Simulation summary

Compound, Space group, System, Functional, Remark, E_vac − E_F [eV]
Hg2Rb4O (010), C2/m, d_slab = 6.3 Å, HSE06, -, 2.04
Al2GaCuIr2Ti3 (010), Amm2, d_slab = 18.6 Å, PBEsol, -, 4.45
tristrontium diphosphide (Sr3P2), P-3m1, "(10-10) facet, d_slab = 17.6 Å", LDA, -, 3.76
CuAgF3 (001), Pnma, d_slab = 8.3 Å, PBEsol, -, 6.35
In2Ti2N (11-20), R-3m, d_slab = 7.8 Å, HSE06, -, 3.55
Sn2Cu (100), Pnma, d_slab = 5.3 Å, PBEsol, doubtful, 4.15
Co6NbTi5 (001), Immm, d_slab = 11.7 Å, HSE06, -, 4.32
Au4InSn2, Pbam, "(010) surface, 10.4 Å film", LDA, -, 4.53
BaPdSiGe2, I4mm, "(100) surface, 6.8 Å film", PBEsol, -, 3.69
Ga2CuTi6 (10-10), P-62m, d_slab = 18.8 Å, PBEsol, -, 4.20
InZnSr3 (001), Cmcm, d_slab = 5.6 Å, r²SCAN+D3(BJ)-ATM+SOC, -, 2.75
Zn6Pt3Sr2, -, "(10-10) film, thickness ≈ 13 Å, indices referred to the ordered cell, Au substituted for the outermost Pt", PBEsol, -, 3.54
TaHfSe2Te2, P2/m, "sheet, 1-layer slab", LDA, -, 4.84
MoWNbTa, -, "(110) film, roughly 9 Å in thickness, outermost Mo sites occupied by Ru", HSE06, -, 4.49
CrHfP, -, "(001) film, roughly 8 Å in thickness, outermost Hf sites occupied by Zr", mBEEF, -, 3.79
PdNiSb, F-43m, "(110) surface, 4.1 Å film", WC, -, 4.61
ZnMn2C (11-20), R-3m, d_slab = 4.2 Å, r²SCAN, doubtful, 3.89
Pd4YSb2 (001), P42/mnm, d_slab = 4.3 Å, r²SCAN, -, 4.68
AlNiRhY2, -, "(100) film, thickness ≈ 8 Å, indices referred to the ordered cell, Ga substituted for the outermost Al", HSE06, doubtful: this k-mesh is coarse for a metal, 3.48
Sn2Pd4La (001), P42/mnm, d_slab = 4.2 Å, PBEsol, -, 4.10
BaAuGe, P-6m2, "(11-20) surface, 6.7 Å film", LDA, -, 2.87
Ga5CoRh4 (110), P4/mmm, d_slab = 8.4 Å, HSE06, doubtful, 4.66
ZnNiYSi2 (100), I-4m2, d_slab = 3.9 Å, r²SCAN, -, 3.81
Ir2B3, P63/mmc, "(10-10) surface, 5.4 Å film", HSE12, doubtful, 5.34